HSE06 (partly with r²SCAN force constants) + T-matrix gives In on Si's site in 3C-SiC in F-43m (charge -1) (remark: not checked against measurements; the defect's scattering is probably a little low; a charged defect's resonance can depend on the cell's size; from a small supercell, whose images affect the defect strongly) a lowest phonon resonance frequency (sharp or broad resonance) in the scattering phase shifts of 4.5 THz. PBEsol (partly with r²SCAN force constants) + T-matrix gives In_C in cubic diamond (C) (charge state -1) (remark: not checked against measurements; from a small supercell, whose images affect the defect strongly) a lowest phonon resonance frequency (sharp or broad resonance) in the scattering phase shifts of 6.1 THz. PBEsol (partly with r²SCAN force constants) + T-matrix predicts that I on Si's site in diamond cubic Si in Fd-3m (charge +1) (remark: not checked against measurements; rough, as its electronic state depends on the k-points) has a lowest phonon resonance frequency (sharp or broad resonance) in the scattering phase shifts of 1.9 THz. r²SCAN + T-matrix predicts that Y on Ga's site in ZnInGaO4 in R3m (ordered model, neutral) (remark: not checked against measurements; the real, disordered material conducts heat much less well) has a lowest phonon resonance frequency (sharp or broad resonance) in the scattering phase shifts of 2.5 THz.